wurtzite AlN (P63mc), O on N's site next to Zr on Al's site, charge -1, spin 1/2, about Cs symmetry, nucleus: Al with 3 N at 1.93 to 1.96 Å, 2.7 Å from the atom with the most spin by HSE (remark: the isotropic part lacks core polarization) → isotropic ²⁷Al hyperfine coupling a -79.2 MHz, axial ²⁷Al hyperfine coupling b (A∥ = a + 2b) -5.31 MHz
corundum (Al2O3), point defect Ta_Al, charge +1, spin 1/2, about C1 symmetry, nucleus: Al with 6 O at 1.85 to 1.98 Å, 3.59 Å from the atom with the most spin by HSE (remark: the isotropic part lacks core polarization) → isotropic ²⁷Al hyperfine coupling a 15.4 MHz, axial ²⁷Al hyperfine coupling b (A∥ = a + 2b) 1.07 MHz